At the HSE06 on r2SCAN geometries level, an O atom (bonded to 2 Ga and 2 Zn at 1.87 to 2.24 Å) in amorphous InGaZnO4 (a-InGaZnO4) (non-defective cell, melt-quench realization 6) (remark: such values missed their lab check; a learned potential made the glass) shows a quadrupole coupling C_Q of ¹⁷O of -3.04 MHz. At the HSE06 on r2SCAN geometries level, an O atom (neighbours Ga at 1.83 Å (which has 4 O), Zn at 1.86 Å (4 O), In at 2.04 Å (5 O); 3.11 Å from the defect) at an O vacancy (charge 0; the missing O was bonded to 1 In and 3 Zn; nearest metals In at 1.2 Å, Zn at 2.0 Å, Zn at 2.4 Å, Zn at 2.8 Å and Zn at 3.3 Å) in amorphous In-Ga-Zn oxide (In:Ga:Zn = 3:1:1) (remark: such values missed their lab check; a learned potential made the glass) shows a quadrupole coupling C_Q of ¹⁷O of 5.33 MHz and a field-gradient asymmetry η of 0.27. At the r2SCAN meta-GGA level, an O atom (bonded to 2 In, 1 Ga and 1 Zn; 3.93 Å from the defect) at interstitial H (charge -1; as a hydroxyl; nearest metals Ga at 2.2 Å, Zn at 2.2 Å, Ga at 2.5 Å, Zn at 2.6 Å and In at 3.1 Å) in amorphous phase of In-Ga-Zn-O with 4:2:3 cation stoichiometry (remark: such values missed their lab check; a learned potential made the glass; metals trap two of the electrons, and in HSE06 such forms are almost never as stable as charge +1; includes a lasting rearrangement of the glass) shows a quadrupole coupling C_Q of ¹⁷O of -1.79 MHz and a field-gradient asymmetry η of 0.48. According to HSE06 on r2SCAN geometries, an O atom (bonded to 2 Ga and 2 Zn; 2.51 Å from the defect) at interstitial H (charge -1; as H on metal; nearest metals Zn at 1.7 Å, Ga at 1.7 Å, Zn at 2.9 Å, Zn at 3.0 Å and In at 3.3 Å) in amorphous phase of In-Ga-Zn-O with 1:1:2 cation stoichiometry (remark: such values missed their lab check; a learned potential made the glass; usually not the lowest form at this charge; includes a lasting rearrangement of the glass) has a quadrupole coupling C_Q of ¹⁷O of 2.91 MHz. According to LAK on r2SCAN geometries, an O atom (bonded to 2 In and 1 Ga; 2.33 Å from the defect) at an O vacancy (charge +2; the missing O was bonded to 3 In and 1 Ga; nearest metals In at 2.2 Å, Ga at 2.3 Å, In at 2.3 Å, In at 2.8 Å and Ga at 3.1 Å) in amorphous indium gallium oxide with an atomic In:Ga ratio of 3:1 (remark: such values missed their lab check; a learned potential made the glass) has a quadrupole coupling C_Q of ¹⁷O of 4.96 MHz. At the LAK on r2SCAN geometries level, an O atom (bonded to 3 Ga and 1 Zn; to 2 Ga and 1 Zn without the defect; 1.85 Å from the defect) at an O vacancy (charge +2; the missing O was bonded to 3 Ga; nearest metals Ga at 1.9 Å, Ga at 1.9 Å, Ga at 2.4 Å, Zn at 2.7 Å and Zn at 3.1 Å) in amorphous phase of In-Ga-Zn-O with 1:3:2 cation stoichiometry (remark: such values missed their lab check; a learned potential made the glass) shows a quadrupole coupling C_Q of ¹⁷O of -3.04 MHz. At the LAK on r2SCAN geometries level, an O atom (bonded to 2 In and 1 Ga; 3.39 Å from the defect) at an O vacancy (charge +2; the missing O was bonded to 1 In and 3 Zn; nearest metals Zn at 2.2 Å, In at 2.3 Å, Zn at 2.5 Å, Zn at 2.5 Å and Zn at 3.4 Å) in amorphous phase of In-Ga-Zn-O with 3:1:2 cation stoichiometry (remark: such values missed their lab check; a learned potential made the glass) shows a quadrupole coupling C_Q of ¹⁷O of 4.71 MHz. At the HSE06 on r2SCAN geometries level, an O atom (bonded to 4 In at 2.10 to 2.31 Å) in amorphous In2O3 (defect-free, quenched sample 4) (remark: such values missed their lab check; a learned potential made the glass) shows a quadrupole coupling C_Q of ¹⁷O of 1.15 MHz.